Simulation summary

GGA-PBE run on MnNi2O3 (P-3m1) finished: net magnetic moment = 1.28 μB per atom
r²SCAN+rVV10 run on Fe2RhCo (Cmmm) finished: net magnetic moment = 2.24 μB per atom
GGA-PBE run on Fe₂CoPd (No. 123) finished: net magnetic moment = 1.93 μB per atom
PBE+U run on K4CoO3 (Cc) finished: net magnetic moment = 0.38 μB per atom
GGA-PBE run on Co₂Pd (No. 164), biaxial ε_∥ = -1%, (0001) plane finished: net magnetic moment = 1.23 μB per atom
GGA-PBE run on NiAs-type CrSb (No. 194) finished: net magnetic moment = 1.25 μB per atom
GGA-PBEsol run on MnNi4Co5 (P3m1), +1.5% uniaxial strain along [1-100] finished: net magnetic moment = 0.92 μB per atom
LAK run on HfNbFe4 (F-43m) finished: net magnetic moment = 1.30 μB per atom